{"compound": "Lu2BeO4", "space_group": "I4/mmm", "method": "HSE06", "formation energy [eV atom⁻¹]": -3.22}